Calculated properties

C2H6O6S2Zn (space group Cc) was studied in r2SCAN+rVV10, where its energy of formation equals -0.80 eV per atom. Within r2SCAN, CuNb4S8 (space group P6_3/mmc, no. 194) is found to have a nearest neighbours (Nb–S) of 2.45 Å and a nearest neighbours (Cu–S) of 2.47 Å. Within r2SCAN, CaCu5-type GdFe5 (space group P6/mmm, no. 191) is found to have a magnetisation of 0.65 T and a spin polarisation at Fermi level of -62 %. Measurements on GdFe5 (P6/mmm) find a saturation magnetisation of 0.45 T (CaCu5 type, 298 K). Within r2SCAN, Mg8InGa2 (space group C2/m, no. 12) is found to have a volume of 21.1 Å³ per atom. Within r2SCAN shifted to the HSE06 gap, YAgSnS3 (space group Pnma, no. 62) is found to have a computed onset above band gap of 0.06 eV, an onset of direct absorption at 10 per μm of 2.67 eV, a direct absorption at 589 nm of 3.0 per μm and an efficiency of an ideal solar cell 0.5 μm thick by direct absorption of 22.7 %. RhPd7Pt4 (space group P-3m1, no. 164) was studied in r2SCAN, where its energy of formation equals -0.01 eV per atom. KYAs2O7 (space group C2) was studied in r2SCAN, where its nearest neighbours (As–O) equals 1.66 Å, its nearest neighbours (Y–O) equals 2.21 Å and its nearest neighbours (K–O) equals 2.55 Å. Mg2PdSn (space group P6_3/mmc, no. 194) was studied in r2SCAN, where its mean Bader basin volume (Mg) equals 7.1 Å³, its mean Bader basin volume (Pd) equals 34.5 Å³ and its mean Bader basin volume (Sn) equals 30.0 Å³. Within r2SCAN shifted to the HSE06 gap + SOC, BiAuO2 (space group R-3m) is found to have a refractive index at 589 nm (across c) of 2.81 and a refractive index at 589 nm (along c) of 2.54. Within r2SCAN, ScHf6N (space group C2/c, no. 15) is found to have a field gradient Vzz (Sc) of 1.75 ×10²¹ V/m², a field gradient's asymmetry (Sc) of 0.19, a quadrupole coupling size (Sc) of 9.33 MHz, a highest NQR line (Sc) of 1.99 MHz, a field gradient Vzz (N) of -0.45 ×10²¹ V/m² and a field gradient's asymmetry (N) of 0.20. Within r2SCAN+rVV10, ordered BaSe0.5S0.5 (space group I4_1/amd, no. 141) is found to have a hole mass (in the ab plane) of 0.71 m_e and a hole mass (along c) of 1.3 m_e. Within r2SCAN+rVV10, C24H44N2O4 (space group P-1, no. 2) is found to have an electron mass (along a) of 2.8 m_e.